Calculated properties

With DFT (PBEsol), we obtain for HfTiO4 (R-3m) (at 20 GPa) a direction-averaged hole mass mh (harmonic mean) of 0.630 m0.

With RPBE+D3, we obtain for AlBN2 (P-4m2) (+2% isotropic strain within the (110) plane) a direction-averaged hole mass mh (harmonic mean) of 0.700 m0.

With DFT (PBEsol), we obtain for ZrSiC2 (P3m1) a direction-averaged hole mass mh (harmonic mean) of 0.553 m0.

With DFT-LDA, we obtain for Cs2LiGaH4F2 (C2/m) (-2% uniaxial strain parallel to [001]) (remark: doubtful) a direction-averaged hole mass mh (harmonic mean) of 0.698 m0.

Calculations on AlB3N4 (P3m1) with DFT (PBE) (remark: doubtful) yield a direction-averaged hole mass mh (harmonic mean) of 0.994 m0.

Calculations on the aluminum indium nitride Al2InN3 (P-3m1) with PBEsol+D3 (remark: doubtful) yield a direction-averaged hole mass mh (harmonic mean) of 0.776 m0.

Calculations on the lithium bismuth chloride LiBiCl4 (C2/m) with PBE+D3(BJ) (remark: doubtful) yield a direction-averaged hole mass mh (harmonic mean) of 1.587 m0.

With AM05, we obtain for the indium gallium aluminum phosphide In2Ga3AlP6 (P3m1) a direction-averaged hole mass mh (harmonic mean) of 0.284 m0.

With TASK, we obtain for ordered Mg0.5Cd0.5S (R-3m) (+0.75% isotropic strain within the (0001) plane) (remark: doubtful) a direction-averaged hole mass mh (harmonic mean) of 0.721 m0.

Calculations on InBN2 (P3m1) with r2SCAN meta-GGA yield a direction-averaged hole mass mh (harmonic mean) of 0.389 m0.

With DFT-LDA, we obtain for h-BN (P63/mmc) (remark: doubtful) a direction-averaged hole mass mh (harmonic mean) of 0.900 m0.

With WC, we obtain for a nanosheet of ordered Hf0.5Zr0.5S2 (+3% in-plane biaxial strain) a direction-averaged hole mass mh (harmonic mean) of 0.264 m0.

With DFT-LDA, we obtain for the calcium cadmium fluoride CaCdF4 (R-3m) (+1.5% isotropic strain within the (10-10) plane) (remark: doubtful) a direction-averaged hole mass mh (harmonic mean) of 3.727 m0.

With DFT (PBE), we obtain for the barium yttrium indium selenide Ba2YInSe5 (Cmc21) (+1% isotropic strain within the (001) plane) a direction-averaged hole mass mh (harmonic mean) of 0.575 m0.

With GLLB-SC, we obtain for the potassium yttrium tin oxide KYSn2O6 (Amm2) (under an applied pressure of 5 GPa) a direction-averaged hole mass mh (harmonic mean) of 1.823 m0.

Calculations on the barium strontium titanium oxide BaSr2Ti3O9 (P4/mmm) (uniaxial strain ∥ [110]: +3%, transverse dimensions constant) with DFT-LDA yield a direction-averaged hole mass mh (harmonic mean) of 1.152 m0.

With DFT (PBE), we obtain for cubic PbHfO3 (remark: doubtful) a direction-averaged hole mass mh (harmonic mean) of 1.642 m0.

With DFT (PBEsol), we obtain for In2Al4Sb3As3 (Cm) (remark: doubtful) a direction-averaged hole mass mh (harmonic mean) of 0.333 m0.

With DFT (PBE), we obtain for the strontium lead titanium oxide SrPbTi2O6 (P4/mmm) (-2% isotropic strain within the (001) plane) (remark: doubtful) a direction-averaged hole mass mh (harmonic mean) of 1.428 m0.

Calculations on the lanthanum lutetium oxide La5LuO9 (R3) with rSCAN (remark: doubtful) yield a direction-averaged hole mass mh (harmonic mean) of 2.323 m0.

With DFT (PBEsol), we obtain for alpha-V2O5 (Pmmn) (-2.4% biaxial strain in the (001) plane) a direction-averaged hole mass mh (harmonic mean) of 3.829 m0, a strain energy Es of 10.83 meV atom⁻¹ and an average of the two in-plane principal stresses (tension taken as positive) of -5.813 GPa.

With AM05, we obtain for RbZn2BO3Cl2 (R32) a direction-averaged hole mass mh (harmonic mean) of 2.063 m0.

With r2SCAN+D3(BJ)-ATM, we obtain for fluorite-type SrCl2 (-2% isotropic strain within the (001) plane) a direction-averaged hole mass mh (harmonic mean) of 1.009 m0, a strain energy Es of 6.236 meV atom⁻¹ and an average of the two in-plane principal stresses (tension taken as positive) of -1.825 GPa.

With LAK, we obtain for ordered Ge1.5Si1.5N4 (P-6) (remark: doubtful) a direction-averaged hole mass mh (harmonic mean) of 5.834 m0.